* orthorhombic O6 Se1 W1 (Pmma): PBE (remark: doubtful) D(E) averaged from about 0.4 eV below to about 0.4 eV above EF 0.377 states/eV per atom
* NbWS4 (P-3m1), -1.5% biaxial strain in the (0001) plane: GFN1-xTB (tight binding) D(E) averaged from about 0.4 eV below to about 0.4 eV above EF 0.500 states/eV per atom
* orthorhombic Nb1 O8 Ta2 Ti1 (Cmmm): PBE D(E) averaged from about 0.4 eV below to about 0.4 eV above EF 0.540 states/eV per atom, degree of spin polarisation around EF 16.37 %, maximum atom-resolved spin moment 0.401 μB
* trigonal Al6 C10 Hf3 V3 (P-3m1): PBEsol D(E) averaged from about 0.4 eV below to about 0.4 eV above EF 0.238 states/eV per atom
* monoclinic Ge1 Hf1 Si7 Ti7 (Pm): PBEsol D(E) averaged from about 0.4 eV below to about 0.4 eV above EF 0.390 states/eV per atom
* HfTaO4 (P21/c): PBEsol (remark: doubtful) D(E) averaged from about 0.4 eV below to about 0.4 eV above EF 0.449 states/eV per atom
* monoclinic Cu4 O8 Si1 Sn1 (P2/m): AM05 D(E) averaged from about 0.4 eV below to about 0.4 eV above EF 0.566 states/eV per atom
* GeSi9C2 (P3m1), +1.5% biaxial strain in the (0001) plane: GFN1-xTB (tight binding) D(E) averaged from about 0.4 eV below to about 0.4 eV above EF 0.068 states/eV per atom, strain energy per atom 4.718 meV per atom, ⟨σ∥⟩ (tension positive) 2.776 GPa
* tetragonal Co1 Mn1 (P4/mmm): PBE D(E) averaged from about 0.4 eV below to about 0.4 eV above EF 1.223 states/eV per atom, maximum atom-resolved spin moment 1.624 μB
* monoclinic Mo1 S8 Ta2 W1 (Cm): r2SCAN D(E) averaged from about 0.4 eV below to about 0.4 eV above EF 0.386 states/eV per atom
* monoclinic Mo4 Nb1 P6 Ta1 (Cm), -3% biaxial strain in the (100) plane: PBEsol (remark: doubtful: the average over energy may be far from the value at the Fermi level itself, and can even change the other way) D(E) averaged from about 0.4 eV below to about 0.4 eV above EF 0.421 states/eV per atom
* trigonal Fe1 Mo2 (P-3m1), P-3m1 order with 50% unlike pairs: PBEsol D(E) averaged from about 0.4 eV below to about 0.4 eV above EF 0.790 states/eV per atom, degree of spin polarisation around EF 14.94 %, maximum atom-resolved spin moment 2.293 μB